First-principles data

[r²SCAN+rVV10] hydroxylated monoclinic HfO2(-111), with 2.3 terminal OH and 2.3 bridging OH per nm², surface O atom (bonded to Hf, and to Ga of the adsorbate; 0.1 Å above the adsorbate-free surface's top heavy atom) beside the adsorbed product of the step O-H* + O-Ga(OH)2* → (O)2Ga(OH)* + H2O (earlier: GaMe3 binds at O-H and loses Me as CH4, then H2O replaces the grafted group's Me with OH, releasing CH4 (twice)), coverage 0.76 per nm² (remark: the product may have lower forms): length of the O–Hf bond = 2.05 Å, distance from surface O to the bonded Ga atom of the adsorbate = 1.74 Å